First-principles data

DFT (r2SCAN) run on Zr2Si2AsTe (P4/nmm, tetragonal) finished: bulk modulus B_0 = 102 GPa
DFT (r2SCAN) run on La2Y3TaWO12 (C2, monoclinic) finished: bulk modulus B_0 = 157 GPa
DFT (r2SCAN) run on SnTa2TeO10 (P1, triclinic), neutral Vac_O finished: M_tot(with vacancy) − M_tot(pristine) = 0.00 Bohr magnetons
HSEsol run on Cs20As4PoS15F8 (Cm, monoclinic) finished: calculated band gap with SOC = 2.20 eV, density = 3.68 g/cm³, energy relative to the most stable decomposition products = 66 meV/atom
DFT (r2SCAN) run on Y2Sc2HfN5 (R-3m), (10-17) surface finished: γ_surf = 1.65 J/m2
r²SCAN+rVV10 run on BaIn3NbMo11S12 (Pm, monoclinic) finished: ΔH_f = -0.76 eV atom⁻¹
DFT (r2SCAN) run on Zr2RuPd2Bi2 (I4/mmm, tetragonal) (remark: the magnetic order is undecided) finished: site magnetic moment (max.) = 0.26 Bohr magnetons, volume magnetization μ_0M = 0.01 T, Fermi-level spin polarization magnitude = 18 %, energy change from FM to the most stable non-FM ordering = 0.0 meV per magnetic atom
DFT (r2SCAN) run on CaF2-type nickel disilicide finished: mean E_vac for a set of vacancies = 0.70 eV